Formula  Space group  Method  Result
cubic BaTiF<sub>6</sub> (barium hexafluorotitanate)  Fm-3m  r2SCAN  pressure coefficient of the band gap dE_g/dP 50.2 meV/GPa; calculated band gap volume deformation potential -2.23 eV; calculated logarithmic volume derivative of the minimum direct bandgap -2.22 eV; bulk modulus −V(∂P/∂V) 44.4 GPa
rhombohedral Cr<sub>8</sub>InCd<sub>3</sub>S<sub>16</sub>  R3m  r2SCAN  density of states at the Fermi level 0.26 per eV per atom
monoclinic Ni<sub>7</sub>Hf<sub>3</sub>Si<sub>4</sub>  C2/m  r2SCAN  ⟨V<sub>Bader</sub>⟩(Hf) 12.8 Å3; ⟨V<sub>Bader</sub>⟩(Ni) 12.7 Å3; ⟨V<sub>Bader</sub>⟩(Si) 13.8 Å3
tetragonal AgNiLaGe<sub>2</sub>  I-4m2  r2SCAN  shear elastic modulus 48.0 GPa; Young's modulus of elasticity 124 GPa; transverse contraction ratio 0.30; calculated density 7.84 g/cm3; bulk modulus −V(∂P/∂V) 102 GPa; universal anisotropic index 0.14
trigonal MoCrLaO<sub>6</sub>  P-31c  r2SCAN+U  m<sub>h</sub> (∥ ab) 3.2 mₑ; m*<sub>h</sub>,∥c 4.2 mₑ
tetragonal Ir<sub>2</sub>La<sub>4</sub>Ge  I-42d  r2SCAN  lightness (L*) 79; a* value -3; CIE 1976 b* coordinate 2; colour coordinate C* (CIELAB) 4
monoclinic BiSn<sub>2</sub>Mg  P2<sub>1</sub>/m  r2SCAN+rVV10  calculated band gap 0.00 eV
tetragonal Nb<sub>3</sub>B<sub>2</sub>  P4/mbm  r2SCAN  absorption cross section per particle volume (C<sub>abs</sub>/V) for a small sphere immersed in water, 400 to 700 nm 11 μm²/μm³; absorption cross section per particle volume (C<sub>abs</sub>/V) for a small sphere immersed in water, 700 to 1350 nm 4.3 μm²/μm³
tetragonal Al<sub>3</sub>RhTi<sub>12</sub>  P4/mmm  r2SCAN  number of electrons in occupied 3d states per Ti atom 2.9; Ti 3d-band center vs. E<sub>F</sub> (occupied states) -1.29 eV; number of electrons in occupied 4d states per Rh atom 8.3; Rh 4d-band center vs. E<sub>F</sub> (occupied states) -2.76 eV; number of electrons in occupied 3p states per Al atom 2.7; Al 3p-band center vs. E<sub>F</sub> (occupied states) -2.43 eV
hexagonal Zn<sub>3</sub>Ni<sub>2</sub>Zr<sub>3</sub>  P-62m  r2SCAN  heat of formation -0.36 eV per atom
tetragonal Rh<sub>3</sub>NiSr<sub>2</sub>As<sub>4</sub>  P-4m2  r2SCAN  interband ε<sub>2</sub> at 3 eV 6.5; interband ε<sub>2</sub> at 5 eV 7.0
Ca2PtGa3  Cm  r2SCAN  single-crystal elastic constant C44 42.9 GPa; single-crystal elastic constant C55 36.7 GPa; single-crystal elastic constant C66 43.1 GPa; single-crystal elastic constant C15 -5.0 GPa; single-crystal elastic constant C25 15.1 GPa; single-crystal elastic constant C35 -4.1 GPa
monoclinic ScSrLiS<sub>3</sub>  P2<sub>1</sub>/m  r2SCAN  volume 21.2 A^3/atom
rhombohedral InZnFe<sub>6</sub>N<sub>2</sub>  R-3m  r2SCAN  ⟨V<sub>Bader</sub>⟩(Fe) 11.2 Å3; ⟨V<sub>Bader</sub>⟩(Zn) 14.2 Å3; ⟨V<sub>Bader</sub>⟩(In) 17.1 Å3; ⟨V<sub>Bader</sub>⟩(N) 8.8 Å3
Sr8Sb5I  I-4  r2SCAN+rVV10  energy above the convex hull 0.0 meV/atom; cohesive energy 3.59 eV per atom; calculated density 4.79 g/cm3; spin-orbit-corrected formation energy per atom -1.380 eV per atom
orthorhombic Zn<sub>4</sub>PtRhLa<sub>2</sub>  Amm2  r2SCAN  number of electrons in occupied 5d states per La atom 2.6; La 5d-band center vs. E<sub>F</sub> (occupied states) -2.59 eV; number of electrons in occupied 4f states per La atom 0.2; La 4f-band center vs. E<sub>F</sub> (occupied states) -1.81 eV; number of electrons in occupied 4d states per Rh atom 8.6; Rh 4d-band center vs. E<sub>F</sub> (occupied states) -2.38 eV